r²SCAN run on ordered Cd0.125Hg0.375Zn0.5Se (P3m1) finished: lowest optical phonon at the zone centre (negative if imaginary) = 14.35 cm⁻¹
r²SCAN run on Cu4P (I4/m), keeping the Cu4As lattice finished: lowest optical phonon at the zone centre (negative if imaginary) = -47.93 cm⁻¹
r²SCAN run on AgInGeSe4 (I-4) finished: lowest optical phonon at the zone centre (negative if imaginary) = 45.80 cm⁻¹, mean electronic relative permittivity = 7.648, mean lattice thermal conductivity at 300 K = 2.236 W/(m K), lattice thermal conductivity across the c axis at 300 K = 2.245 W/(m K), lattice thermal conductivity along the c axis at 300 K = 2.219 W/(m K), mean lattice thermal conductivity at 300 K with a single isotope of each element = 2.251 W/(m K)
GGA-PBEsol run on SnAg2Ba (R-3m) finished: lowest optical phonon at the zone centre (negative if imaginary) = 36.89 cm⁻¹, resistivity from phonons at 300 K (in the basal plane) = 28.04 μΩ cm, resistivity from phonons at 300 K (along c) = 111.6 μΩ cm, electron-phonon coupling constant λ = 0.603, electrons' mean free path at 300 K = 5.956 nm
PET-OMat-S (machine-learned potential) run on Sn2GeSi (P3m1) finished: lowest optical phonon at the zone centre (negative if imaginary) = 16.91 cm⁻¹
PET-MAD-S 1.6 (machine-learned potential) run on ordered In0.2Ga0.6Al0.2As0.4Sb0.6 (Cm), P = 6 GPa finished: lowest optical phonon at the zone centre (negative if imaginary) = 35.10 cm⁻¹
GGA-PBEsol run on TiNi5 (Cmmm) finished: lowest optical phonon at the zone centre (negative if imaginary) = 186.5 cm⁻¹
HSE run on B19 AuTi (Pmma), (001) biaxial strain, ε = +1% finished: lowest optical phonon at the zone centre (negative if imaginary) = 73.32 cm⁻¹
GGA-PBEsol run on SnGe5 (P-4m2) finished: lowest optical phonon at the zone centre (negative if imaginary) = 42.10 cm⁻¹, mean lattice thermal conductivity at 300 K = 18.34 W/(m K), lattice thermal conductivity across the c axis at 300 K = 20.69 W/(m K), lattice thermal conductivity along the c axis at 300 K = 13.63 W/(m K), mean lattice thermal conductivity at 300 K with a single isotope of each element = 19.68 W/(m K)
r²SCAN run on delafossite InAgO2 (R-3m), -3% axial strain along [11-20] at fixed cross-section finished: lowest optical phonon at the zone centre (negative if imaginary) = 77.88 cm⁻¹
GGA-PBEsol run on In2B2PSb3 (R3m) finished: lowest optical phonon at the zone centre (negative if imaginary) = 23.28 cm⁻¹
r²SCAN run on Cu2BaP2 (I4/mmm) finished: lowest optical phonon at the zone centre (negative if imaginary) = 78.25 cm⁻¹